Computed values

Within LDA, TaGe in Fdd2 is found to have a V/N of 17.2 Å³/atom. rock-salt hafnium mononitride (uniaxial strain ∥ [111]: +0.8%) was studied in vdW-DF3-opt1, where its density of states within about 0.2 eV of the Fermi energy equals 0.302 states/eV per atom, its average Fermi velocity equals 10.88 10⁵ m/s, its total energy per atom referenced to zero strain equals 0.506 meV atom⁻¹ and its uniaxial normal stress (compression negative) equals 2.407 GPa. anticotunnite lithia ((001) plane strained biaxially by -2.4%) was studied in r²SCAN+D3(BJ)-ATM, where its total energy per atom referenced to zero strain equals 5.736 meV atom⁻¹ and its average in-plane normal stress (+ tensile, − compressive) equals -5.396 GPa. Within r²SCAN+D3(BJ), Sb₄Se₄TeS in P2/m, No. 10 ((001) plane strained biaxially by -0.5%) (remark: without LO-TO splitting) is found to have a highest Γ-point phonon frequency of 211 cm⁻¹. Al4GeAs2Se in I-42m was studied in PBEsol, where its bulk modulus B equals 66 GPa. Within r2SCAN, Ba₂ZnO₂Br₂ in C2/m, No. 12 is found to have a V/N of 25.1 Å³/atom. Within PBEsol, GaAlBAs₃ in P3m1, No. 156 (remark: doubtful: the gap is so narrow that the bands may be inverted) is found to have a harmonic mean of the directional hole effective masses of 0.137 m₀. Sr2Sb5As in Cm was studied in HISS, where its V/N equals 32.5 Å³/atom. Ti2Co3Al in R-3m was studied in PBEsol, where its lowest zone-centre optic mode frequency (negative when imaginary) equals 46.61 cm⁻¹. SrLu₂S₂H₄ in I4/mmm, No. 139 (under uniaxial strain of +1% in the [100] direction, other dimensions fixed) was studied in PBEsol (remark: without LO-TO splitting), where its highest Γ-point phonon frequency equals 1090 cm⁻¹. Ba2CaSeO6 in Fm-3m was studied in AM05, where its ΔEf equals -2.26 eV atom⁻¹. In the lab, unstrained Li2MnSnSe4 (orthorhombic) shows a band gap of 2.03 eV. Li₂MnSnSe₄ in I4̄, No. 82 ((001)-plane biaxial strain: +3%, cell clamped out of plane) was studied in RS-DDH, where its calculated band gap Eg equals 2.67 eV.